Simulation summary

Q: What does PBE0-D4//rev-vdW-DF2 give for the sublimation Hf2(hmds)2(NMe2)4Cl2(s) → Hf2(hmds)2(NMe2)4Cl2(g) (molecular crystal, space group C2/c, Z = 2 in the primitive cell) (remark: the same calculation in rev-vdW-DF2 missed its lab check on differences between like compounds)?
A: The magnitude of the static lattice energy (vibrations neglected) is 140.6 kJ/mol, the ΔH_sub(298 K) estimated as ΔE_static − 2RT is 135.7 kJ/mol and the ΔE_disp (D4 part of the static sublimation energy) is 172.0 kJ/mol.

Task: estimate the r2SCAN+rVV10 with HSE06 band edges result for Pb on Mo's site in 2H-MoS2 (P63/mmc).
Answer: maximum stable charge state, q_max 0.00 e and lower limit of the stable charge states -2 e

Q: What does PBEsol (partly with r2SCAN force constants) + T-matrix and Boltzmann transport give for the tantalum interstitial in cubic BAs (#216) (q = +1, n_def = 1 × 10²⁰ cm⁻³, no scattering by free carriers) (remark: the same calculation in r2SCAN missed its lab check on dopants that give free carriers; from a small supercell, whose images affect the defect strongly)?
A: The mean defect-induced phonon scattering rate at 1.5 THz is 7.2 ns⁻¹, the mean defect-induced phonon scattering rate at 2 THz is 37 ns⁻¹, the mean defect-induced phonon scattering rate at 3 THz is 280 ns⁻¹, the mean defect-induced phonon scattering rate at 4 THz is 180 ns⁻¹, the mean defect-induced phonon scattering rate at 6 THz is 140 ns⁻¹ and the mean defect-induced phonon scattering rate at 8 THz is 100 ns⁻¹.

Q: What does transition-state theory on HSE06-D3(BJ)//r2SCAN+rVV10 give for bis(ethylcyclopentadienyl)ruthenium adsorbed on a full inhibitor layer of benzotriazole (bound by benzotriazole + NH2* → C6H4N3* + NH3; 3.4 per nm²), less one molecule per cell, on amorphous Si3N4 with surface densities of 4.3 NH2 and 4.3 NH per nm² (1.16 nm² of surface per supercell) (remark: not checked against measurements; one patch of a glass that a learned potential made; the slab has a lower form; with estimated vibrations)?
A: The Arrhenius parameter Ea of molecular desorption at 250 °C is 1.00 eV, the log10[k_des,mol (s⁻¹)] at 150 °C is 6.3, the log10[k_des,mol (s⁻¹)] at 250 °C is 8.6 and the log10[k_des,mol (s⁻¹)] at 350 °C is 10.1.

Task: estimate the r2SCAN+rVV10//rev-vdW-DF2 result for an adlayer of RuCp on Ru(10-11) (slab area 1.59 × 10⁻¹⁴ cm² per cell) (remark: not checked against measurements).
Answer: ΔEf per adsorbate at 0.6 nm^-2 vs. Ru(s), CH4(g), H2(g), mean 4.77 eV, ΔEf per adsorbate at 1.3 nm^-2 vs. Ru(s), CH4(g), H2(g), mean 4.79 eV, ΔEf per adsorbate at 1.9 nm^-2 vs. Ru(s), CH4(g), H2(g), mean 4.85 eV, ΔEf per adsorbate at 2.5 nm^-2 vs. Ru(s), CH4(g), H2(g), mean 4.86 eV, ΔEf per adsorbate at 3.2 nm^-2 vs. Ru(s), CH4(g), H2(g), mean 4.97 eV and ΔEf per adsorbate at 3.8 nm^-2 vs. Ru(s), CH4(g), H2(g), mean 5.04 eV

Task: estimate the r2SCAN+rVV10 result for Y-substituted wurtzite Al0.67Sc0.33N (8.33% cation-site substitution) ((0001) layer biaxially strained by -3%, one Al28Sc16Y4N48 quasirandom cell, no configurational averaging).
Answer: V/N_cation 23.47 Å^3, c/a lattice parameter ratio 1.613, mean wurtzite u value 0.3839 and mean of the two in-plane normal stresses (positive in tension) -8.5 GPa

Q: What does r2SCAN+rVV10 give for the etch step (*O)SiF3 + PF3(g) → *OPF2 + SiF4(g) (PF3 breaking the last Si-O back bond; once the site has reacted with 2 HF) on amorphous SiO2 surface with a coverage of 4.1 OH/nm² (Si site, reactant r(Si-F) = 1.56, 1.57, 1.57 Å and r(Si-O) = 1.60 Å, rupture of the 1.60 Å bond, A_cell = 1.45 nm²) (remark: one patch of a glass that a learned potential made; one site of one small amorphous model; the surface is metastable, as it has a lower form)?
A: The E_HOMO (slab, before reaction, vs. vacuum) is -8.19 eV, the energy of the lowest unoccupied state of the initial slab, referenced to vacuum is -1.76 eV and the change Δp in the outward component of the cell's electric dipole moment from the starting surface to the activated complex is -0.31 e Å.

Task: estimate the LAK on r2SCAN geometries result for arsenic-doped 4H-SiC (P6_3mc) containing 1.3×10²¹ cm⁻³ of substitutional As_Si (2.78% of that sublattice) (periodic supercell, dopant charge state q = 0, k site next to 4 C, undoped r2SCAN cell parameters, site point group 3m, SOC not included) (remark: not checked against measurements; another form is close in energy, and other methods may prefer it).
Answer: cell volume times rms matrix element of the dopant potential between conduction states separated by 0.79 Å⁻¹ and lying 0.40 eV from the band edge 22 eV Å³